First-principles data

We ran r2SCAN on WCrN$_2$ [No. 25] ((001) biaxial strain, ε = -0.8%) and found that its mean atomic volume is 9.1 Å3/atom.